DFT results

RhMnNi2Se8 (C2/m), at 2 GPa by hybrid DFT (HSE06) (remark: not the ground state) -> magnetic moment per atom 0.2 μB per atom